First-principles data

GGA-PBEsol gives the band of the Si-O stretch of OH bonded to Si (mixed with the bend of OH bonded to Si; motion of the slab's own bonds; the lower in wavenumber of 2 such; one mode per cell) at the reacting site before the step O-HfCl3* + Me2NNH2 → O-HfCl2(NHNMe2)* + HCl (earlier: HfCl4 binds at O-H and loses Cl as HCl) on low-cristobalite SiO2(101) (single-silanol coverage: 4.9 nm⁻²) (cell area 1.6 nm²) (remark: such values missed their lab check in r2SCAN+rVV10) a harmonic wavenumber of 879 cm⁻¹.